{"formula": "CdZn4Se4Te", "sg": "No. 8", "xc": "r²SCAN", "mean distance between the cadmium site and the 4 closest atoms [Å]": 2.645}
{"formula": "Cd3BiI3", "sg": "Pm", "xc": "PBEsol", "mean distance between the cadmium site and the 4 closest atoms [Å]": 2.878}
{"formula": "Cd2Zn2STe3", "sg": "Pm", "xc": "r²SCAN", "mean distance between the cadmium site and the 4 closest atoms [Å]": 2.748}